formula	space group	case	theory	remark	electronic density of states near the Fermi level (within about 0.4 eV) [states/eV per atom]
HfTaVSi<sub>6</sub>	P2, no. 3	-	OFR2	-	0.291
TaPtCu<sub>4</sub>	F-43m, no. 216	Ni substituting for Cu (Ni<sub>Cu</sub>), 25% Ni	PBEsol	doubtful: the average over energy may be far from the value at the Fermi level itself, and can even change the other way	0.500